| crystal | system | theory | remark | result |
|---|---|---|---|---|
| hydroxylated (111) surface of bixbyite-type In2O3, bearing 3.4 bridging OH groups per square nanometre | reaction (O)2InMe* + H2O → (O)2In(OH)* + CH4 (co-reactant's ligand exchange; following O-H* + InMe3 → O-InMe2* + CH4 and then O-H* + O-InMe2* → (O)2InMe* + CH4; the grafted In is bonded to three O of the surface), 1.78 nm² surface cell | r2SCAN+rVV10 | - | Bader charge of the reacting In atom at the transition state 1.83 e; Bader charge of the reacting C atom at the transition state -0.46 e; Bader charge of the reacting O atom at the transition state -1.20 e; Bader charge of the reacting H atom at the transition state 0.46 e |
| clean InP(001)-2×4 with mixed dimers | reaction Bi(CH3)3(g) → Bi(CH3)2* + CH3* (dissociative adsorption; Bi(CH3)2 goes to the In atom and CH3 to the P atom) at the two atoms of one dimer (bare In and bare P), 2.77 nm² cell | r2SCAN+rVV10 | charges from the smooth valence density | Bader charge of the reacting In atom at the transition state 0.30 e; Bader charge of the reacting P atom at the transition state -0.73 e; Bader charge of the reacting Bi atom at the transition state 0.67 e; Bader charge of the reacting C atom at the transition state -0.15 e |